First-principles data

h-BN, H(i)-H(i), at the measured lattice, charge +1, spin 1/2, about Cs symmetry, nucleus: B with 3 N at 1.43 to 1.46 Å, 2.95 Å from the atom with the most spin, mean of 2 alike
functional: DD-PBE0 on HSE06 geometries
remark: this charge is never the stable one
a_iso(¹¹B): -4.18 MHz
¹¹B anisotropic hyperfine constant b (A∥ = a + 2b): -0.90 MHz
e²qQ/h for ¹¹B: 3.71 MHz
integrated spin magnetization in the atom's Voronoi volume: 0.009 electrons